| compound | symmetry | theory | remark | volume [Å³ per atom] |
|---|---|---|---|---|
| tetragonal Ca₂TiGeO₆ | I4/m | DFT (PBEsol) | - | 10.7 |
| orthorhombic YB | Cmcm | r²SCAN+D3(BJ) | - | 18.1 |
| orthorhombic Pd₂AuCu₄ | Cmcm | DFT (PBEsol) | doubtful: it relaxed to a cell whose proportions differ from the given one's by over 8% | 13.1 |
| orthorhombic In₂Au₄BiSb | Amm2 | DFT (PBEsol) | - | 21.7 |